{"formula": "bulk AlP (F-43m) in which Zn substitutes for 6.25% of the Al (N_Zn = 1.5×10²¹ cm⁻³)", "case": "periodic charge-neutral doping, pristine r2SCAN lattice constants, SOC not included", "xc": "LAK on r²SCAN geometries", "remark": "not checked against measurements", "spectral weight kept by the unfolded band (at the Fermi surface) [%]": 69, "share of the band on Zn (at the Fermi surface) [%]": 7.6, "share of the band on the replaced atom before doping (at the Fermi surface) [%]": 1.1}
{"formula": "Si3Ge (P-4m2) with In on 0.521% of the Si sites (1.9×10²⁰ cm⁻³)", "case": "ordered alloy, periodic array of neutral dopants, site beside 2 Si and 2 Ge, at the undoped r2SCAN lattice, site symmetry mm2, no spin-orbit coupling", "xc": "LAK on r²SCAN geometries", "remark": "not checked against measurements; another form is close in energy, and other methods may prefer it", "spectral weight kept by the unfolded band (at the Fermi surface) [%]": 54, "share of the band on In (at the Fermi surface) [%]": 7.0, "share of the band on the replaced atom before doping (at the Fermi surface) [%]": 0.3}
{"formula": "MgZnO2 (Pmc21) with Ce on 12.5% of the Zn sites (2.6×10²¹ cm⁻³)", "case": "ordered alloy, periodic array of neutral dopants, at the undoped r2SCAN lattice, no spin-orbit coupling", "xc": "LAK on r²SCAN geometries", "remark": "not checked against measurements", "spectral weight kept by the unfolded band (at the Fermi surface) [%]": 68, "share of the band on Ce (at the Fermi surface) [%]": 27, "share of the band on the replaced atom before doping (at the Fermi surface) [%]": 4.0}
{"formula": "2H-MoSe2 (space group P63/mmc) with Sb replacing 2.08% of the Se atoms (6.7×10²⁰ cm⁻³)", "case": "periodically doped bulk layered solid, neutral dopants, cell held at the pristine r2SCAN+rVV10 size and shape, no spin-orbit interaction", "xc": "r²SCAN on r²SCAN+rVV10 geometries", "remark": "not checked against measurements", "spectral weight kept by the unfolded band (at the Fermi surface) [%]": 70, "share of the band on Sb (at the Fermi surface) [%]": 7.5, "share of the band on the replaced atom before doping (at the Fermi surface) [%]": 0.5}
{"formula": "bulk GaP (F-43m) in which Ge substitutes for 6.25% of the Ga (N_Ge = 1.5×10²¹ cm⁻³)", "case": "periodic charge-neutral doping, pristine r2SCAN lattice constants, SOC not included", "xc": "r2SCAN", "remark": "not checked against measurements", "spectral weight kept by the unfolded band (at the Fermi surface) [%]": 53, "share of the band on Ge (at the Fermi surface) [%]": 19, "share of the band on the replaced atom before doping (at the Fermi surface) [%]": 3.8}
{"formula": "bulk AlP (F-43m) in which Cd substitutes for 6.25% of the Al (N_Cd = 1.5×10²¹ cm⁻³)", "case": "periodic charge-neutral doping, pristine r2SCAN lattice constants, SOC not included", "xc": "r2SCAN", "remark": "not checked against measurements", "spectral weight kept by the unfolded band (at the Fermi surface) [%]": 58, "share of the band on Cd (at the Fermi surface) [%]": 8.6, "share of the band on the replaced atom before doping (at the Fermi surface) [%]": 1.1}
{"formula": "Si3Ge (P-4m2) with Tl on 12.5% of the Ge sites (1.5×10²¹ cm⁻³)", "case": "ordered alloy, periodic array of neutral dopants, at the undoped r2SCAN lattice, no spin-orbit coupling", "xc": "r2SCAN", "remark": "not checked against measurements", "spectral weight kept by the unfolded band (at the Fermi surface) [%]": 61, "share of the band on Tl (at the Fermi surface) [%]": 13, "share of the band on the replaced atom before doping (at the Fermi surface) [%]": 4.2}